Crystal & Space group & System & Method & Theoretical smallest direct gap [eV] \\
\hline
Si2GeSn & P-4m2 & +2% biaxial strain in the (001) plane, other dimensions held & MS2 & 0.636 \\